Simulation summary

With rev-vdW-DF2, we obtain for the CF3 adsorbate on Ir(100) a nearest surface Ir distance from adsorbate C of 2.08 Å and a length of the longest F-C bond within the adsorbed species of 1.37 Å.